Calculated properties

crystal; space group; system; functional; result
rhombohedral Mo₂Nb₃Ta₂; R-3m; -; BEEF-vdW; density of states within about 0.4 eV of the Fermi level 1.018 states/eV per atom
α-SiZr; Pnma; -; MS-PBEl; density of states within about 0.4 eV of the Fermi level 0.301 states/eV per atom
trigonal Au₃CuIn; P3m1; -; PBEsol; density of states within about 0.4 eV of the Fermi level 0.340 states/eV per atom
ZrScCu2Si2; P21/m; 1 + 1 superlattice; PBEsol; density of states within about 0.4 eV of the Fermi level 0.473 states/eV per atom
rock-salt HfN; Fm-3m; -; AM05; density of states within about 0.4 eV of the Fermi level 0.302 states/eV per atom
A15 InNb₃; -; -; SG4; density of states within about 0.4 eV of the Fermi level 1.328 states/eV per atom
monoclinic Al₂CrGa₂Ti₄W; P2/m; superlattice period 2 + 2; BLYP; "density of states within about 0.4 eV of the Fermi level 0.710 states/eV per atom; spin polarisation near the Fermi level -15.32 %; largest spin moment on one atom 2.664 μB"
WBO4; I-4; -; PBEsol; density of states within about 0.4 eV of the Fermi level 0.409 states/eV per atom
rhombohedral Cd₃Co₂Mg₄Zn₃; R-3m; superlattice period 1 + 1; optPBE-vdW; "density of states within about 0.4 eV of the Fermi level 0.527 states/eV per atom; spin polarisation near the Fermi level -10.24 %; largest spin moment on one atom 0.523 μB"
orthorhombic CrMnReTa₄W; Pmm2; superlattice period 1 + 1; TM; density of states within about 0.4 eV of the Fermi level 0.602 states/eV per atom
orthorhombic Al₂CoPt₂; Imm2; -; r2SCAN; density of states within about 0.4 eV of the Fermi level 0.637 states/eV per atom
monoclinic AlAs₂GaIn₂N₂; Pm; superlattice period 1 + 1; optB88-vdW; density of states within about 0.4 eV of the Fermi level 0.100 states/eV per atom
trigonal NbSSe; P3m1; superlattice period 3 + 3; r2SCAN+rVV10; density of states within about 0.4 eV of the Fermi level 0.702 states/eV per atom
hexagonal Co₅Pd; P-6m2; -; PBEsol; "density of states within about 0.4 eV of the Fermi level 0.987 states/eV per atom; spin polarisation near the Fermi level -53.85 %; largest spin moment on one atom 1.716 μB"
orthorhombic AgCuPd₃Sb; Pmma; superlattice period 2 + 2; r2SCAN; density of states within about 0.4 eV of the Fermi level 0.397 states/eV per atom
monoclinic CoNiSi₂; P2₁/m; superlattice period 1 + 1; HSE06; density of states within about 0.4 eV of the Fermi level 0.182 states/eV per atom
monoclinic As₂BiLa₂Pd₂Rh₂Sb; P2₁/m; superlattice period 2 + 2; PBEsol; density of states within about 0.4 eV of the Fermi level 0.438 states/eV per atom
cubic Hf₃Si; Pm-3n; -; LDA; density of states within about 0.4 eV of the Fermi level 1.087 states/eV per atom
orthorhombic AgCoCu₄; Amm2; superlattice period 1 + 1; PBEsol; "density of states within about 0.4 eV of the Fermi level 0.723 states/eV per atom; spin polarisation near the Fermi level -52.23 %; largest spin moment on one atom 1.485 μB"
tetragonal CaGeNiPdSi; P4/nmm; superlattice period 1 + 1; optB86b-vdW; density of states within about 0.4 eV of the Fermi level 0.525 states/eV per atom
rhombohedral Cu₃Mg₂Pd; R-3m; -; HSE06; density of states within about 0.4 eV of the Fermi level 0.236 states/eV per atom
hexagonal Hf₂HgN; P6₃/mmc; -; WC; density of states within about 0.4 eV of the Fermi level 0.360 states/eV per atom
SrNi3; R-3m; -; r2SCAN; density of states within about 0.4 eV of the Fermi level 1.093 states/eV per atom
tetragonal Hf₃IrRu₂; P4/mmm; -; optB88-vdW; density of states within about 0.4 eV of the Fermi level 0.599 states/eV per atom
tetragonal CoInSn; P4/mbm; superlattice period 1 + 1; r2SCAN; "density of states within about 0.4 eV of the Fermi level 0.632 states/eV per atom; shear modulus (Hill average) 52.89 GPa; Young's modulus (Hill average) 134.5 GPa; Poisson's ratio (Hill average) 0.271; longitudinal speed of sound in a polycrystal 4.380 km/s; transverse speed of sound in a polycrystal 2.455 km/s"
tetragonal HfIn₆Zr; I4mm; superlattice period 1 + 1; AM05; density of states within about 0.4 eV of the Fermi level 0.319 states/eV per atom
orthorhombic Al₃CuRu₂; Cmmm; -; LAK; density of states within about 0.4 eV of the Fermi level 0.277 states/eV per atom
tetragonal InMgPt₂; P4/mmm; -; LAK; density of states within about 0.4 eV of the Fermi level 0.271 states/eV per atom
monoclinic BiSe₃Sn; P2₁/m; -; r2SCAN+rVV10; density of states within about 0.4 eV of the Fermi level 0.386 states/eV per atom
orthorhombic B₂VW; Imm2; -; r2SCAN; density of states within about 0.4 eV of the Fermi level 0.461 states/eV per atom
cubic GaIrV₆; F4₁32; superlattice period 2 + 2; AM05; density of states within about 0.4 eV of the Fermi level 1.040 states/eV per atom
orthorhombic AuCaZn; Pnma; -; HSE06; density of states within about 0.4 eV of the Fermi level 0.439 states/eV per atom